{"formula": "amorphous In-Ga oxide (In:Ga = 1:2)", "case": "O atom (bonded to 1 In and 2 Ga; 3.61 Å from the defect) (the lower in coupling of 2 such) at an O vacancy with one H 2.7 Å away (charge -1; as H on metal; the missing O was bonded to 1 In and 2 Ga; the metals nearest to the vacant site are Ga at 0.8 Å, In at 2.3 Å, Ga at 2.8 Å, Ga at 3.2 Å and Ga at 3.5 Å)", "xc": "DFT (r2SCAN)", "remark": "such values missed their lab check; a learned potential made the glass; metals trap two of the electrons, and in HSE06 such forms are almost never as stable as charge +1", "C_Q(¹⁷O) [MHz]": -2.15, "quadrupole asymmetry parameter η": 0.59}
{"formula": "the reaction Ru(cymene)(tmm)* → Ru(cyclo[C(CH(CH3)2)CHCHC(CH2)CHCH])(tmm)* + H* on Ru(0001) precovered with 1.9 tmm per nm²", "case": "1.59 nm² cell, cymene: p-cymene, tmm: trimethylenemethane", "xc": "RPBE//rev-vdW-DF2", "remark": "the barrier may be too high, as the path starts above the reactants' lowest state; any barrier to entering the layer is left out", "transition-state energy relative to the gas-phase reactant [eV]": 3.44}
{"formula": "SiH₄* → SiH₃* + H* step on Ni/Si-terminated NiSi(111) carrying 1.9 preadsorbed N,N'-dimethylacetamidinate (Me-amd) ligands per nm²", "case": "1.54 nm² cell, Me-amd: N,N'-dimethylacetamidinate", "xc": "r2SCAN+rVV10//rev-vdW-DF2", "remark": "not checked against measurements; an adsorbed state may be short-lived; the layer rearranges into a higher form than its reference, and a lower one may exist; the search may have missed a lower arrangement of the layer", "reaction energy for separately adsorbed reactants and products [eV]": -1.10}
{"formula": "boundary diffusion of the substitutional-Cl/Al-site-vacancy pair along the Σ3 (112) symmetric tilt boundary with [11̄0] tilt axis in CsCl-type NiAl", "xc": "DFT (r2SCAN)", "remark": "not checked against measurements; the defect's lowest form includes an antisite, and might come apart; a path might leave an antisite behind; a lower path may exist", "Em along [11̄0] [eV]": 2.37, "Em along [111̄] [eV]": 2.73, "lowest-direction migration energy relative to bulk [eV]": 0.21, "migration barrier in the easiest direction minus the bulk's, plus the segregation energy [eV]": -0.95}
{"formula": "gaseous MgCp2(NH3)", "case": "name: amminebis(cyclopentadienyl)magnesium", "xc": "ωB97X-D3(BJ)", "energy of zero-point vibrations [eV]": 5.615}
{"formula": "gas-phase ligand-exchange reaction WOCl₄ + In(CH₃)₃ → WO(CH₃)Cl₃ + In(CH₃)₂Cl", "xc": "ωB97X-D3(BJ)", "new W–C bond length in the first product [Å]": 2.14, "Mayer bond order of the new W-C bond in the first product": 1.02, "Hirshfeld charge q(W) in the first product [e]": 0.69, "In-Cl bond length in the second product (bond formed by the reaction) [Å]": 2.36, "In-Cl Mayer BO (bond formed, product 2)": 0.92, "charge on the indium centre in the second product by Hirshfeld partitioning [e]": 0.62}
{"formula": "amorphous Ga-Zn-O with Ga:Zn = 1:1", "case": "O atom (neighbours Ga at 1.83 Å (which has 4 O), Zn at 1.88 Å (3 O), Zn at 1.95 Å (4 O)), pristine, quenched model 3, 1 eV broadening, energies calibrated against the measured ZnO peak", "xc": "LAK with a full core hole on r2SCAN geometries", "remark": "such values missed their lab check; a learned potential made the glass", "O K-edge onset energy (σ = 0.25 Mb) [eV]": 532.10, "centre of gravity of the oxygen K-edge X-ray absorption spectrum over 528–548 eV [eV]": 538.65, "location of the 1st of 3 maxima in the O K-edge absorption cross-section [eV]": 533.6, "O K-edge XAS peak position (peak 2 of 3) [eV]": 535.5, "hν at O K-edge XAS peak 3 of 3 [eV]": 543.6}
{"formula": "•Al≡N3 dangling bond with an added O, near the interface of Si₃N₄ on polar-face Al₀.₂₅Ga₀.₇₅N", "case": "in the Al₀.₂₅Ga₀.₇₅N layer, 0.7 Å from its metal-polar (0001) boundary with Si₃N₄ (interface 1)", "xc": "HISS", "remark": "one site in one model; the site was built around H, so may be tight; a lower structure may be missing; the passivant also bonds to other atoms; the defect moves or rebonds away from this site; not checked against measurements", "energy released on binding a free O atom, with the defect in charge state -1 both before and after [eV]": 11.20, "energy gain upon attaching an isolated oxygen atom with the electron chemical potential at the VBM of Al₀.₂₅Ga₀.₇₅N [eV]": 2.81, "binding energy relative to an isolated O atom with the Fermi level at midgap of Al₀.₂₅Ga₀.₇₅N (positive = bound) [eV]": 7.42, "binding energy with respect to free atomic oxygen for a Fermi level at the Al₀.₂₅Ga₀.₇₅N conduction-band edge (positive means favourable) [eV]": 11.11}
{"formula": "isolated Bi adatom on single-layer MoSe₂", "case": "not reacted with the substrate", "xc": "DFT (PBEsol)", "remark": "the same calculation in r2SCAN+rVV10 missed its lab check", "single-atom adsorption strength relative to the gas-phase atom (higher = more strongly bound) [eV]": 0.35}
{"formula": "amorphous GeSe₂ network", "case": "one CO2 molecule, single-cell bottleneck, center-to-nearest-atom distance 2.62 Å in the pristine glass, closest approach 2.85 Å between O and Se", "xc": "PBE0-D3(BJ) on r2SCAN+rVV10 geometries", "remark": "not checked against measurements; a learned potential made the glass; the top is approximate, as no saddle converged", "Ea for permeation (highest transition state on the easiest route through the glass vs. the free gas) [eV]": 0.20, "diffusion activation energy ED (maximum along the most favourable pathway through the glass, measured from the most stable site) [eV]": 0.56}
{"formula": "reaction Rh(C2H4)2(acac)* → Rh(C2H4)2* + acac* on Rh(111) precovered with 6.4 CH3 per nm²", "case": "1.57 nm² cell, acac: acetylacetonate", "xc": "harmonic transition-state theory on optB88-vdW//rev-vdW-DF2", "remark": "the same calculation in rev-vdW-DF2 missed its lab check on clean surfaces' barriers; the barrier may be too high, as the path starts above the reactants' lowest state; the saddle is mainly another motion than the bond's breaking; may be too fast, as any rise to the separated fragments isn't counted", "log10(k1/s⁻¹), forward step, T = 200 °C": -7.9, "log10(k1/s⁻¹), forward step, T = 300 °C": -4.7, "log10(k1/s⁻¹), forward step, T = 400 °C": -2.5, "common logarithm of the reaction probability per surface collision from the gas phase at 300 °C, layer blocking not included": -11.9}
{"formula": "NbN", "sg": "P-6m2", "case": "dissolved K, rich limits set by the pure elements or spontaneous vacancies, ignoring other compounds", "xc": "RPBE on r2SCAN geometries", "remark": "the same calculation in r2SCAN missed its lab check; a structure wasn't relaxed in its final electronic state; this route is in doubt", "activation energy for Nb-vacancy-mediated diffusion at equilibrium under Nb-rich conditions, referenced to the most stable site [eV]": 5.19, "equilibrium Ea for Nb-vacancy-assisted diffusion from the ground-state site, N-rich [eV]": 3.28}
{"formula": "bottom Mo(110) / wurtzite Al₀.₆₇Sc₀.₃₃N (0001) / top W(110) capacitor at short circuit", "case": "8 cation planes thick, ordered alloy with zigzag chains of the rarer cation, bcc Mo and bcc W strained to fit the film, abrupt single-domain model, at the bottom electrode", "xc": "RPBE on r2SCAN+rVV10 geometries", "remark": "the same calculation in r2SCAN+rVV10 missed its lab check; includes any change in the interface's bonding", "change in electron barrier height on polarisation reversal (pointing away from the electrode minus towards it) [eV]": -0.31}
{"formula": "clean monoclinic HfO₂(1̄11) surface", "case": "ligand transfer O* + WOF4 → O-WOF3* + F*, which hands F to a top Hf atom (originally bonded to 6 O), lateral cell area of 1.31 nm²", "xc": "RPBE//r2SCAN+rVV10", "remark": "not checked against measurements; the ligand ends on another atom", "reaction energy relative to the separated reactants, at the most favorable site found [eV]": -1.15}
{"formula": "Si₂CN₄", "sg": "Aea2, #41", "case": "interstitial Ni atom (Niᵢ)", "xc": "G0W0 from r2SCAN + r2SCAN relaxation energies", "remark": "a lower state may be missing; less sure for a partly filled d or f shell; the host's gap may be too narrow; not converged with the cell's size; not checked against measurements", "trap level Et − Ev (1+/0) [eV]": 3.65}
{"formula": "H-passivated Ge(001)-(2×1)", "case": "reaction SnH4(g) + H* → SnH3* + H2(g) (exchange with a surface group; the two bonds swap partners) at a surface Sn atom next to Ge, 2.56 nm² slab cell", "xc": "transition-state theory on ωB97M-V//r2SCAN+rVV10 with a CCSD(T) cluster correction", "remark": "not checked against measurements", "log₁₀ of the rate of crossing the barrier from the gas, per free site, in s⁻¹, at p = 1 Torr and T = 300 °C": -9.8, "log₁₀ of the rate of crossing the barrier from the gas, per free site, in s⁻¹, at p = 1 Torr and T = 400 °C": -7.9, "log₁₀ of the rate of crossing the barrier from the gas, per free site, in s⁻¹, at p = 1 Torr and T = 500 °C": -6.5, "base-10 logarithm of the rate constant (s⁻¹) at 300 °C, with the adsorbed state as the initial state": -2.5, "base-10 logarithm of the rate constant (s⁻¹) at 400 °C, with the adsorbed state as the initial state": -0.3, "base-10 logarithm of the rate constant (s⁻¹) at 500 °C, with the adsorbed state as the initial state": 1.3}